Simulation summary

r2SCAN+rVV10 predicts that the reaction Si-O + H2 → Si-H + H-O of one molecule with one Si-O bond in bond-switching model of amorphous SiO2 at normal density (product of attack on Si with 4 O ligands, at one bond of length 1.64 Å selected for a low TS, leaving O attached to 2 Si at 129° relative to the bond) (remark: the glass is a bond-switching model) has a d(Si–O) between the attacked and leaving atoms of 3.05 Å, a Si(attacked)–H(attacking, from the molecule) distance of 1.46 Å, a H···H distance (attacking atom of the molecule to transferred atom) of 2.98 Å and a distance d(O–H) between the leaving and transferred atoms of 0.97 Å.
PBE0-D3(BJ)/SMD//B3LYP-D4 gives the aqueous oxidation of the Si-Si bond of Si(BH3⁻)(SiH3)(OH)-SiH3 (a cluster model of silicon with boron) by peracetic acid (3 further explicit waters, etchant at 1 mol/L, one-step oxidation) (remark: this method missed its lab check; the change with temperature is unreliable) a log10 k (Eyring, per bond, k in s⁻¹, 80 °C, 1 M etchant) of -1.2.
r²SCAN gives an O atom (bonded to 1 Ga and 2 Zn; 2.93 Å from the defect) at an O vacancy (charge 0; the missing O was bonded to 2 In, 1 Ga and 1 Zn; nearest metals Ga at 1.6 Å, In at 1.9 Å, Zn at 2.3 Å, In at 2.7 Å and Ga at 3.0 Å) in non-crystalline In–Ga–Zn oxide with [In]:[Ga]:[Zn] = 1:1:2 (remark: not checked against measurements; a learned potential made the glass; includes a lasting rearrangement of the glass; with the core hole its sign may differ) an O 1s binding energy shift in the initial-state approximation, relative to the O mean in the pristine film of -0.30 eV and an initial-state contribution to the O 1s binding energy shift, referenced to the same atom with no defect present of -0.01 eV.
DD-PBE0 on HSE06 geometries predicts that Ca on Ga's site next to a vacancy of N in wurtzite GaN (P63mc) (charge +1, spin 1/2, about Cs symmetry, nucleus: Ga with 4 N at 1.92 to 1.98 Å, 3.02 Å from the atom with the most spin, mean of 2 alike) (remark: rough, as it's sensitive to the k-mesh; the isotropic part lacks core polarization) has a Fermi contact term for ⁶⁹Ga of 25.3 MHz and an axial hyperfine coupling constant b of ⁶⁹Ga (with A∥ = a + 2b) of 1.97 MHz.
HSE06 on r2SCAN geometries predicts that an In atom (bonded to 6 O; 3.49 Å from the defect) at interstitial H (charge -1; as a hydroxyl; nearest metals Ga at 2.3 Å, In at 2.4 Å, In at 2.5 Å, In at 2.7 Å and In at 2.8 Å) in amorphous In-Ga-O with In:Ga = 2:1 (remark: such values missed their lab check, which had only other elements; a learned potential made the glass; it may ionize in a larger cell; metals trap two of the electrons, and in HSE06 such forms are almost never as stable as charge +1) has a ¹¹⁵In nuclear quadrupole coupling constant (C_Q) of -215 MHz.
HSE06 gives a S-for-C substitution complexed with a Ga-for-Si substitution (S_C–Ga_Si) in 4H-carborundum (4H polytype, charge 0, spin 1/2, on the hexagonal site of C and the hexagonal site of Si, about C1 symmetry, nucleus: C with 4 Si at 1.88 to 1.89 Å, 3.56 Å from the atom with the most spin) (remark: may not be the lowest state of this charge; the cell is far too small for this state; sensitive to the k-mesh) a carbon-13 contact hyperfine coupling of 34.0 MHz, an axial component b of the carbon-13 hyperfine tensor (A∥ = a + 2b) of -0.18 MHz, a site spin magnetisation (Voronoi-cell integration) of 0.006 electrons and a site-projected net spin of s character (PAW sphere) of 0.004 electrons.
HSE06 predicts that a Br-for-Te substitution (Br_Te) in 2H-molybdenum(IV) telluride (remark: this method missed its lab check on levels) has a 300 K emission peak width (FWHM) for capture of a VBM hole by the 0 charge state of 0.23 eV.
HSE06 predicts that a Si dangling bond (backed by two C and one N) with an added F near the nitrided SiO2/4H-SiC(11-20) interface (0.7 Å on the 4H-SiC side of interface 2) (remark: one site in one model; the site was built around H, so may be tight; a lower structure may be missing; not checked against measurements) has a ΔEb (positive if bound) with respect to F_i 6.8 Å deep in the 4H-SiC, EF = E_VBM(4H-SiC) of 5.18 eV, a fluorine binding energy (> 0 if bound) relative to the interstitial 6.8 Å within 4H-SiC, EF at mid-gap of 4H-SiC of 6.92 eV and a fluorine binding energy (> 0 if bound) relative to the interstitial 6.8 Å within 4H-SiC, EF at the CBM of 4H-SiC of 4.99 eV.
DD-RSH-CAM predicts that a C-for-O substitution (C_O) in magnesium aluminium oxide spinel (remark: this charge state isn't settled) has a minimum C–O interatomic distance in charge state +6 of 1.26 Å and an off-center displacement of C (charge state +6) of 2.56 Å.
r2SCAN+rVV10 on rescaled rev-vdW-DF2 geometries gives subsurface interstitial O under the W(110) surface (the most weakly bound atom of an adsorbed layer of 10.5 O atoms/nm² (6 per cell), with the others left on the surface, most stable site up to 2.15 Å deep) (remark: the same calculation in rev-vdW-DF2 missed its lab check on pure metals) a ΔE relative to on-surface O of 3.90 eV.
r²SCAN gives an O atom (bonded to 3 Ga; 2.90 Å from the defect) at an O vacancy holding one H (charge -1; as H on metal; the missing O was bonded to 1 In and 2 Ga; nearest metals Ga at 1.8 Å, In at 2.1 Å, Ga at 2.4 Å, In at 3.0 Å and Ga at 3.6 Å) in amorphous In-Ga-O with In:Ga = 1:2 (remark: such values missed their lab check; a learned potential made the glass; it may ionize in a larger cell; metals trap two of the electrons, and in HSE06 such forms are almost never as stable as charge +1) a NQCC C_Q for ¹⁷O of 5.12 MHz and an asymmetry parameter of the nuclear quadrupole interaction of 0.65.
r²SCAN gives N on O's site next to Na on Mg's site in MgO (Fm-3m) (charge +4, Cs symmetry, local vibrational mode: the highest of 3) (remark: its lab check passed, but had no case like this) a harmonic wavenumber shift Δν for ¹⁵N-for-¹⁴N substitution at the defect's nitrogen atom of -22.1 1/cm.
HSE06 gives a Ti-for-Hf substitution complexed with a F-for-O substitution (Ti_Hf–F_O) in polar orthorhombic hafnium(IV) oxide (Pca2_1, No. 29) (charge 0, spin 1/2, on the O site with 3 Hf at a mean 2.10 Å, about C1 symmetry, nucleus: Ti with 6 O at 2.04 to 2.39 Å and 1 F at 2.15 Å, part of the defect and with the most spin) (remark: transition-metal guests' couplings missed their lab check; much of the isotropic part may be the PAW potential's error; the electron may be partly the host's own; the orbital term is left out, and may be large) a smallest-magnitude principal value of the ⁴⁷Ti hyperfine tensor of 27.2 MHz, a ⁴⁷Ti principal hyperfine coupling constant (intermediate in magnitude) of 30.0 MHz, a principal titanium-47 hyperfine parameter of greatest magnitude of 83.1 MHz and a core spin-polarisation contribution to the ⁴⁷Ti Fermi contact term of 62.5 MHz.
HSE06+rVV10 on r2SCAN+rVV10 geometries predicts that isolated Zn atom on free-standing monolayer octahedral (1T) PtSe2 with one Pt site vacant (remark: not checked against measurements; may not be converged; a trap on the path costs more to leave; from below, a trap on the path costs more to leave; the highest hop lies on one face, not in the crossing; leaving the opening costs more; this method shows no barrier at that structure) has a crossing barrier from the upper face to the lower face, with the landed adatom as initial state of -0.05 eV.
harmonic transition-state theory on optB88-vdW//rev-vdW-DF2 predicts that SiH2Cl2* → SiH2Cl* + Cl* on the Si-terminated Mo3Si(110) surface with 3.7 PF3/nm² preadsorbed (cell cross-section 1.35 nm^2) (remark: the same calculation in rev-vdW-DF2 missed its lab check on clean surfaces' barriers; the layer rearranges into a higher form than its reference, and a lower one may exist) has a 300 °C reverse rate constant per site at unit coverages, log10(k/s⁻¹) of 7.4 and a log10 of the probability of reaction per impinging gas molecule at 300 °C, provided the layer does not block it of -1.6.
PBEsol (partly with r2SCAN force constants) + T-matrix and Boltzmann transport gives interstitial Co (Co_i) in corundum (aluminum(III) oxide) (charge state +1, 2 unpaired electrons, free-carrier scattering neglected, defect concentration 1 × 10²⁰ cm⁻³, directionally averaged) (remark: the same calculation in r2SCAN missed its lab check on dopants that give free carriers; the defect's scattering is probably a little low; leaves out scattering by the defect's spin or reorientation) a kL (T = 300 K, boundary scattering length 20 nm) of 10.4 W m⁻¹ K⁻¹, a kL (T = 300 K, boundary scattering length 100 nm) of 16.1 W m⁻¹ K⁻¹ and a kL (T = 300 K, boundary scattering length 1000 nm) of 23.4 W m⁻¹ K⁻¹.